First-principles data

## TiRuRhZn (space group P4mm), (110) surface, 4.3 Å film
HSE06 results
remark: doubtful
density of states within about 0.2 eV of the Fermi level: 0.762 states/eV per atom

## Ga6ZnMg5 (space group Immm)
HISS results
density of states within about 0.4 eV of the Fermi level: 0.294 states/eV per atom

## Ag2SrBaTe2F2 (space group P4mm), Pb replacing Sr (PbSr), 1 in 4
TPSSh results
computed widest gap near the Fermi level: 1.971 eV
computed gap between filled and empty levels: 1.971 eV

## ZrCaN2 (space group R-3m), neutral H interstitial (H(i)), 28-atom cell
r2SCAN results
largest shift of a host atom: 0.116 Å

## Cu2PdHf2 (space group P4/mbm), Cd replacing Pd (CdPd), 1 in 6
PBEsol results
density of states within about 0.4 eV of the Fermi level: 0.780 states/eV per atom

## CuRh9Mn2 (space group P4/mmm)
r2SCAN results
density of states within about 0.4 eV of the Fermi level: 1.239 states/eV per atom
spin polarisation near the Fermi level: 33.19 %
largest spin moment on one atom: 3.811 μB

## HfVGa (space group I4/mmm)
r2SCAN results
density of states within about 0.4 eV of the Fermi level: 0.833 states/eV per atom

## CaAu2In (space group Fm-3m), neutral Au-on-In antisite, 32-atom cell, from the pure elements
r2SCAN results
defect formation energy: 0.33 eV